clean NiSi(010) (Pnma setting, b the shortest axis), surface Ni atom (bonded to 6 Si, and to Ru of the adsorbate; 1.3 Å below the adsorbate-free surface's top heavy atom) beside intact adsorbed RuCp2, surface concentration Γ = 0.89 nm⁻² by RPBE ΔSCF on r2SCAN+rVV10 geometries (remark: its lab check passed, but had no case like this; the thin slab distorts; the surface is metastable, as it has a lower form; partly dissociated, with a bond stretched by over 18%; its calibration, in a metal, may not carry over) => core-level Ni 2p3/2 binding energy (from the Fermi level, calibrated to one measured line) 853.32 eV